Computed values

At the r²SCAN level, rhombohedral Ca2Ir3Ga (R-3m, no. 166) shows a DOS(EF) of 0.65 per eV per atom. According to r²SCAN+rVV10, triclinic C22H16AgN2O8S8 (P-1, no. 2) has a DOS(EF) of 0.058 per eV per atom. At the r²SCAN level, orthorhombic Ru5Si3 (Pbam, no. 55) shows a DOS(EF) of 0.66 per eV per atom. According to r²SCAN, monoclinic Ca6PtAg3 (P2_1/m, no. 11) has a DOS(EF) of 0.56 per eV per atom. At the r²SCAN level, K2RaPb4 (C2/c) shows a DOS(EF) of 0.15 per eV per atom. At the r²SCAN level, monoclinic Ba8RhAu2Sn (P2/m, no. 10) shows a DOS(EF) of 0.85 per eV per atom. At the r²SCAN level, Ho-124 (Ba2HoCu4O8) shows a DOS(EF) of 0.15 per eV per atom. At the r²SCAN level, cubic Y12Ni6Sn (Im-3, no. 204) shows a DOS(EF) of 0.86 per eV per atom. According to r²SCAN, orthorhombic Y2RuZn2 (Immm, no. 71) has a DOS(EF) of 0.61 per eV per atom. At the r²SCAN level, tetragonal Nb4CoGa (P4/mcc, no. 124) shows a DOS(EF) of 0.85 per eV per atom. At the r²SCAN level, rhombohedral Y5Co2B6 (R-3m, no. 166) shows a DOS(EF) of 0.35 per eV per atom. At the r²SCAN level, orthorhombic Sc3ZrFe (Pnma, no. 62) shows a DOS(EF) of 0.75 per eV per atom. According to r²SCAN, orthorhombic Mg2AgIn (Pmm2, no. 25) has a DOS(EF) of 0.27 per eV per atom. At the r²SCAN level, tetragonal Ba2AuGa3Al4 (P-4m2, no. 115) shows a DOS(EF) of 0.39 per eV per atom. According to r²SCAN, In14GaBi (P4/mmm) has a DOS(EF) of 0.43 per eV per atom. At the r²SCAN level, monoclinic Zn3GaAl (C2/m, no. 12) shows a DOS(EF) of 0.27 per eV per atom. According to r²SCAN, tetragonal Mg2Pd5ZnB2 (P4/mbm, no. 127) has a DOS(EF) of 0.42 per eV per atom. According to r²SCAN, Ba3Sr5Cu6Co2O24 (Cm) has a DOS(EF) of 0.36 per eV per atom. At the r²SCAN level, PrNiC2 (Amm2) shows a DOS(EF) of 0.41 per eV per atom. According to r²SCAN, triclinic CuAg7Zn4 (P-1, no. 2) has a DOS(EF) of 0.25 per eV per atom. At the r²SCAN level, tetragonal BaAg12 (I4/mmm, no. 139) shows a DOS(EF) of 0.27 per eV per atom. At the r²SCAN level, tetragonal Hf2Ni2Ir4B (I4/mmm, no. 139) shows a DOS(EF) of 0.41 per eV per atom. At the r²SCAN+rVV10 level, monoclinic CuSeF (C2/m, no. 12) shows a DOS(EF) of 0.35 per eV per atom. According to r²SCAN, orthorhombic Sr3Pd6Sb5 (Pmmn, no. 59) has a DOS(EF) of 0.40 per eV per atom.